Computed values

When anatase-phase TiO₂ with 1 Ti replaced by Al and 1 O replaced by Cl in a cell of 8 formula units (lowest-energy configuration found, zero stress, space group P1) is calculated with r2SCAN+rVV10 (remark: not checked against measurements), the mean distance between titanium and its coordinating neighbours is 1.939 Å, the minimum Ti bond distance d_min is 1.806 Å, the Ti effective coordination number is 5.5, the maximum deviation of titanium from its ideal crystallographic position is 0.28 Å, the mean distance between aluminum and its coordinating neighbours is 1.897 Å and the minimum Al bond distance d_min is 1.771 Å.
When a (100) superlattice of rutile TiO2 and GeO2 (3 and 3 cation planes in turn, stress-free, space group P2/m) is calculated with r2SCAN+rVV10 (remark: not checked against measurements), the mean distance between titanium and its coordinating neighbours is 1.945 Å, the minimum Ti bond distance d_min is 1.920 Å, the Ti effective coordination number is 6, the maximum deviation of titanium from its ideal crystallographic position is 0.09 Å, the mean distance between germanium and its coordinating neighbours is 1.897 Å and the minimum Ge bond distance d_min is 1.893 Å.
We ran r2SCAN+rVV10 on Ta-doped rutile TiO₂ (4 Ta on Ti sites and 1 Ti vacancy per 16 formula units) (lowest-energy configuration found, zero stress, space group F₂₂₂) (remark: not checked against measurements; the rutile cell can't hold a distortion that may lower it) and found that its mean distance between titanium and its coordinating neighbours is 1.950 Å, its minimum Ti bond distance d_min is 1.809 Å, its Ti effective coordination number is 5.8, its maximum deviation of titanium from its ideal crystallographic position is 0.11 Å, its mean distance between tantalum and its coordinating neighbours is 1.970 Å and its minimum Ta bond distance d_min is 1.864 Å.
When TiO₂ (anatase, 8 f.u.) with Er on 1 of the Ti sites and 1 H in interstitial positions (most stable configuration found, cell and ions fully relaxed, Cm symmetry) is calculated with r2SCAN+rVV10 (remark: not checked against measurements), the mean distance between titanium and its coordinating neighbours is 1.940 Å, the Ti effective coordination number is 5.7, the mean distance between erbium and its coordinating neighbours is 2.188 Å, the Er effective coordination number is 5.8, the mean distance between hydrogen and its coordinating neighbours is 0.972 Å and the H effective coordination number is 1.
When anatase TiO2 with 1 S for O in 8 formula units (stress-free, space group P1) is calculated with r2SCAN+rVV10 (remark: not checked against measurements), the mean distance between titanium and its coordinating neighbours is 1.955 Å and the Ti effective coordination number is 5.6.
When (Mg, H) co-doped rutile TiO₂ (1 Ti-site Mg and 2 interstitial H in 16 f.u.) (lowest-energy arrangement identified, zero stress, space group P1̄) is calculated with r2SCAN+rVV10 (remark: not checked against measurements; the rutile cell can't hold a distortion that may lower it), the mean distance between titanium and its coordinating neighbours is 1.949 Å, the minimum Ti bond distance d_min is 1.819 Å, the Ti effective coordination number is 5.8, the maximum deviation of titanium from its ideal crystallographic position is 0.18 Å, the mean distance between magnesium and its coordinating neighbours is 2.043 Å and the minimum Mg bond distance d_min is 2.030 Å.
We ran r2SCAN+rVV10 on rutile TiO₂ with 1 Ti replaced by Zr in a supercell of 8 formula units ((101) thin film commensurately strained to IrO₂, film space group P1̄) (remark: not checked against measurements; for one orientation of the dopants) and found that its mean distance between titanium and its coordinating neighbours is 1.946 Å, its minimum Ti bond distance d_min is 1.886 Å, its Ti effective coordination number is 5.9, its maximum deviation of titanium from its ideal crystallographic position is 0.11 Å, its mean distance between zirconium and its coordinating neighbours is 2.060 Å and its minimum Zr bond distance d_min is 2.035 Å.
We ran r2SCAN+rVV10 on rutile-phase TiO₂ (P42/mnm structure, (001) layer retaining 50% of its full misfit strain on IrO₂) (remark: not checked against measurements) and found that its mean distance between titanium and its coordinating neighbours is 1.947 Å, its minimum Ti bond distance d_min is 1.946 Å, its Ti effective coordination number is 6, its maximum deviation of titanium from its ideal crystallographic position is 0.00 Å and its maximum deviation of oxygen from its ideal crystallographic position is 0.01 Å.
We ran r2SCAN+rVV10 on an anatase TiO₂ supercell of 8 formula units with 1 La and 1 Sb substituting for Ti (lowest-energy configuration found, zero stress, space group P1) (remark: not checked against measurements) and found that its mean distance between titanium and its coordinating neighbours is 1.932 Å, its Ti effective coordination number is 5.4, its mean distance between lanthanum and its coordinating neighbours is 2.345 Å, its La effective coordination number is 5.6, its mean distance between antimony and its coordinating neighbours is 1.975 Å and its Sb effective coordination number is 6.
When anatase TiO2 with 1 Ba for Ti and 1 O vacancy in 12 formula units (lowest arrangement found, stress-free, space group P1) is calculated with r2SCAN+rVV10 (remark: not checked against measurements; the anatase cell is partly reconstructed), the mean distance between titanium and its coordinating neighbours is 1.922 Å, the minimum Ti bond distance d_min is 1.734 Å, the Ti effective coordination number is 5.3, the maximum deviation of titanium from its ideal crystallographic position is 0.94 Å, the mean distance between barium and its coordinating neighbours is 2.659 Å and the minimum Ba bond distance d_min is 2.400 Å.
We ran r2SCAN+rVV10 on an anatase TiO₂ supercell of 8 formula units with 1 Er and 1 Ta substituting for Ti (lowest-energy configuration found, zero stress, space group P1) (remark: not checked against measurements) and found that its mean distance between titanium and its coordinating neighbours is 1.940 Å, its Ti effective coordination number is 5.7, its mean distance between erbium and its coordinating neighbours is 2.186 Å, its Er effective coordination number is 5.8, its mean distance between tantalum and its coordinating neighbours is 1.972 Å and its Ta effective coordination number is 5.9.
We ran r2SCAN+rVV10 on a TiO₂/SiO₂ superlattice (anatase structure, (001) orientation) (3 + 1 cation layers per period, relaxed at zero stress, C2) (remark: not checked against measurements) and found that its mean distance between titanium and its coordinating neighbours is 1.935 Å, its minimum Ti bond distance d_min is 1.882 Å, its Ti effective coordination number is 5.8, its maximum deviation of titanium from its ideal crystallographic position is 0.23 Å, its mean distance between silicon and its coordinating neighbours is 1.787 Å and its minimum Si bond distance d_min is 1.724 Å.